DFT results

GaAlN2 (space group P3m1), P3m1 order with 17% unlike pairs
functional: WC
remark: doubtful: it includes the strain energy of another functional's geometry
energy per atom referenced to the P3m1-ordered phase with 33% unlike pairs: -1.240 meV atom⁻¹